DFT results

crystal	symmetry	theory	remark	alloy formation enthalpy from the C2/m parent compounds Au₃In₂Sb₂ and Ag₃In₂Sb₂ [meV per atom]
In₄Au₅AgSb₄	P-1, no. 2	r2SCAN	doubtful: a label or description may not fit the structure that was computed	-2.165